DFT results

Task: estimate the r2SCAN result for the AlFe₇ (011) surface (space group C2/m, no. 12).
Answer: E_vac − E_F 4.74 eV

Task: estimate the PBEsol result for ordered ScCo₂Sn₀.₅Ge₀.₅ (space group P4/mmm, no. 123).
Answer: ρ 7.96 g/cm3, energy above the lowest-energy combination of other phases 54 meV per atom and electronic DOS g(E_F) 0.36 per eV per atom

Task: estimate the PET-MAD, harmonic, on a structure that the potential relaxed and DFT didn't result for TiSbCO₅ (space group C2/m, no. 12).
Answer: minimum optical mode frequency at Γ from a machine-learning force field (MLFF, imaginary modes negative) 58 cm-1, highest Γ-point phonon frequency without LO-TO splitting (machine-learning potential) 1600 cm-1, lowest phonon frequency at cell-doubling wavevectors from a machine-learning potential (negative if imaginary) 17 cm-1 and highest phonon frequency from a machine-learned interatomic potential 1673 cm-1

Q: What does r2SCAN+rVV10 give for InCdSrSb₂ (space group R3̄m, no. 166)?
A: The elastic shear modulus is 22 GPa and the Young's modulus is 57 GPa.

Task: estimate the r2SCAN+rVV10 result for Co₂CuSe₃ (space group P3m1, no. 156) (remark: the magnetic order is undecided).
Answer: magnetization M 0.07 Bohr magnetons per atom

Task: estimate the r2SCAN result for CuSc3O5 (space group Pmn21).
Answer: ΔH_f -3.23 eV per atom

Task: estimate the PBEsol result for Al₄ZnFeMn₉B₁₀ (space group Amm2, no. 38).
Answer: compression modulus 239 GPa

Q: What does r2SCAN give for the CuMn₂ (113) surface (space group Fmmm, no. 69)?
A: The E_vac − E_F is 4.47 eV.